Simulation summary

1. ordered ZnTe0.25Se0.25S0.5 (space group Cm), 1/1 superlattice: SevenNet-l3i5 (machine-learned potential) E_form -0.7 eV atom⁻¹
2. NbOS, ultrathin sheet, 2L, θ = 180°, O atop S: PBE DOS near EF (about ±0.2 eV) 1.188 states/eV per atom
3. rutile SnO2 (space group P42/mnm): GW (G₀W₀@LDA) theoretical band-gap energy 2.7 eV; vs experiment: band gap 3.6 eV (bulk)
4. platinum nickel palladium germanide (Pt2NiPdGe4) (space group Pm), 1/1 superlattice: LDA DOS near EF (about ±0.4 eV) 0.297 states/eV per atom
5. WSTe, ultrathin sheet, parallel-stacked bilayer, S on top of W: r2SCAN (remark: doubtful) IP 3.2 eV
6. CuGeO2 (space group P3m1): PBE theoretical band-gap energy 0.0 eV
7. GeSb2S4, ultrathin sheet, double layer, interlayer rotation 180°, S–S eclipsed across the interface: rev-vdW-DF2 theoretical band-gap energy 0.0 eV
8. manganese ruthenium oxide (MnRuO3) (space group R3c): PBEsol magnetization M 0.6 Bohr magnetons per atom